Sc3TiIn4 (space group I4/mmm), lattice parameters set to LuSc3In4 values by GGA-PBEsol (remark: without LO-TO splitting) => highest zone-center phonon frequency 230 cm⁻¹